DFT results

r2SCAN predicts that the (110) surface of BaThTe4 (space group C2/m) (17.1 Å film) has an ionisation energy of 4.73 eV.
PW91 predicts that the (11-20) surface plane of PtAs2 (space group P-3m1) (9.0 Å film) has a DOS within ~0.2 eV of E_F of 0.587 states/eV per atom.
MS2 gives a 2D sheet of SnSSe (space group P63mc) (2 layers) a theoretical direct gap E_g,dir of 1.469 eV.
PBE0 gives AlInGa4As6 (space group Cm) a theoretical E_g of 2.04 eV.
PET-MAD-S 1.6 (machine-learned potential) predicts that Ga4AlZn3 (space group Imm2) has a formation energy referenced to the Aem2 phases of GaAl and GaZn of -2.879 meV atom⁻¹.
PBE predicts that Si2GeSn (space group R3m) has a DOS within ~0.4 eV of E_F of 0.099 states/eV per atom.
r2SCAN predicts that a sheet of BiSbSeTe2 has an ionisation energy of 5.38 eV.
PBEsol predicts that the (010) surface plane of SrSnS3 (space group Pnma) (3.9 Å film) has a surface formation energy of 0.28 J m⁻².
HSE03 gives CdZnS2 (space group P3m1) a theoretical E_g of 2.37 eV.
PW91 gives the (0001) surface plane of β-Si3N4 (7.3 Å film) an EA of 3.86 eV. As measured, Si3N4 (amorphous) has an electron affinity of 2 eV.
r2SCAN gives the (001) surface plane of CuAl4 (space group C2/m) (17.8 Å film) a DOS within ~0.2 eV of E_F of 0.329 states/eV per atom.
AM05 gives the (100) surface of Ni2InSb (space group Pmn21) (7.7 Å film) (remark: doubtful: it includes the strain energy of another functional's geometry) a surface formation energy of 1.21 J m⁻².
MACE-MPA-0 (machine-learned potential) predicts that Ta6CN2 (space group P312) has a cell volume per atom of 13.7 Å^3/atom.
HSE06 gives the (010) surface plane of TiPtSi (space group Pnma) (3.8 Å film) a theoretical direct gap E_g,dir of 0.224 eV.
MACE-MPA-0 (machine-learned potential) predicts that a neutral Y vacancy defect (Vac_Y) in rock-salt YN (space group Fm-3m) (32-atom cell, Y-rich) has a formation energy of 7.38 eV.
PET-OMat-S (machine-learned potential) gives RuIr2NiAl4 (space group Pmmm) a cell volume per atom of 13.2 Å^3/atom.